DFT results

Task: estimate the AM05 result for Ag3Ni3Sn2 (Pmm2).
Answer: density of states within about 0.2 eV of the Fermi energy 0.637 states/eV per atom

Q: What does AM05 give for hcp Ru (P6_3/mmc)?
A: The density of states within about 0.2 eV of the Fermi energy is 0.824 states/eV per atom.

Task: estimate the SCAN result for K6CSe (P-6m2) (at 12 GPa).
Answer: density of states within about 0.2 eV of the Fermi energy 0.408 states/eV per atom

Task: estimate the LDA result for Ti3Co3GeSi2 (P-62m) (P = 3 GPa).
Answer: density of states within about 0.2 eV of the Fermi energy 0.728 states/eV per atom